With transition-state theory on r2SCAN+rVV10, we obtain for one CO2 molecule in normal-density amorphous SiO2 generated by bond switching (at one cell's limiting aperture, a ring window of 7 Si and 7 O atoms, centered 2.04 Å from the closest atom of the undeformed glass, nearest contact C–O 2.38 Å) (remark: not checked against measurements; the glass is a bond-switching model; may hold only below about 10^4 Pa; uncertain by an order of magnitude or more; a real film may be far more permeable) a log10 of the permeability in mol/(m s Pa) (that cell's, dilute gas, 25 °C) of -31.8.